First-principles data

Compound & System & Functional & Remark & Result \\
\hline
crystalline Ti3Zr on amorphous Al2O3 with 7 O/nm² between them & - & r2SCAN & a learned potential made the glass; this method failed its lab check & EWF 3.239 eV \\
I4_1/amd YSi2(001)/P4_132 Ta3Al2C(110) stack & - & r²SCAN+rVV10 & - & W_sep 3.39 J/m^2; shortest distance across the interface 2.44 Å; work function difference (film minus the substrate) 0.51 eV \\
ZrSeS on HfSSe & - & r²SCAN+rVV10 with HSE06 band edges & this method failed a lab check: barrier for holes & valence band discontinuity ΔE_v (positive if higher in the bottom layer) 0.036 eV \\
Sn-for-Al or Sn-for-Ga substitution at the heterointerface of Al0.5Ga0.5As on (001)-oriented GaAs & 0.78×10¹⁴ cm⁻² & r2SCAN & - & energy to transfer the dopant from the GaAs interior to the interface -0.01 eV; energy to transfer the dopant from the Al0.5Ga0.5As interior to the interface 0.02 eV \\
Cd(0001) deposited on CdF2(111) (fluorite structure) & - & r²SCAN+rVV10 with HSE06 band edges & - & φ_Bn 0.23 eV \\
4H-SiC–a-Zr0.8Hf0.2O2 interface & - & r²SCAN with hybrid band edges & a learned potential made the glass & ΔE_v (barrier for holes) 2.055 eV \\
Fd-3m ZrMo2(100)/Cmcm InPO4(011) contact & - & r²SCAN+rVV10 with HSE06 band edges & this method failed a lab check: a barrier's change between two metals on one substrate & φ_Bn 0.74 eV; φ_Bp 3.79 eV \\
Fm-3m CaF2(111)/Fm-3m NiSi2(111) stack & - & r²SCAN+rVV10 & this method missed its lab check & bulk static ε_zz of the film material (z along the film normal) 7.05; bulk high-frequency dielectric constant of the film material along the film normal 2.20 \\
F-43m BeTe(110)/I-42d CuInSe2(110) heterostructure & - & r²SCAN+rVV10 with dielectric-dependent hybrid r²SCAN band edges & - & valence band discontinuity ΔE_v (positive if higher in the film) -0.14 eV \\
Si(001)/TiN(001) heterointerface with In atoms occupying Si sites & 1.35×10¹⁴ cm⁻² & HSE06 & a coarse k-mesh; an idealized interface; the same calculation in r2SCAN failed its lab check & electron barrier change due to interface doping, Φ_Bn(doped) − Φ_Bn(clean) 0.13 eV \\
P-4m2 Ga2AsP(100) [zincblende (110)]/F-43m CuCl(110) heterostructure & - & r²SCAN+rVV10 with HSE06 band edges & this method missed its lab check & valence band discontinuity ΔE_v (positive if higher in the film) 0.59 eV; conduction band discontinuity ΔE_c (positive if higher in the film) -0.02 eV \\
Cmcm HfTe5(010) on P-62m TaN(10-10) & - & r²SCAN+rVV10 & - & W_sep 1.28 J/m^2; shortest distance across the interface 2.74 Å; work function difference (film minus the substrate) -0.20 eV \\